Calculated properties

Q: What does ωB97M-V//ωB97X-D3(BJ) give for gaseous Zr(SiMe3)(OMe)3 (name: trimethoxo(trimethylsilyl)zirconium) (remark: not checked against measurements; the ion is at best metastable)?
A: The anion vertical detachment energy is 0.83 eV.

Task: estimate the PBE0-D3(BJ)//ωB97X-D3(BJ) result for gaseous Fe(CO)3(PF3) (name: tricarbonyl(trifluorophosphine)iron) (remark: not checked against measurements).
Answer: anion vertical detachment energy 3.15 eV

Q: What does B2GP-PLYP-D3(BJ)//ωB97X-D3(BJ) give for gaseous CoCp(CO)(CNMe) (name: carbonyl(cyclopentadienyl)(methyl isocyanide)cobalt) (remark: not checked against measurements)?
A: The anion vertical detachment energy is 0.82 eV.

Task: estimate the CCSD(T)//ωB97X-D3(BJ) result for gaseous TiF4(AsH3) (name: (arsine)tetrafluorotitanium) (remark: not checked against measurements; a large triples correction).
Answer: anion vertical detachment energy 2.78 eV